Calculated properties

Formula  Space group  Functional  Remark  Highest phonon wavenumber at q = 0 (without LO–TO splitting) [cm-1]
IrCoCdSi  P4mm  PET-OMat-S (machine-learned potential)  without LO-TO splitting  368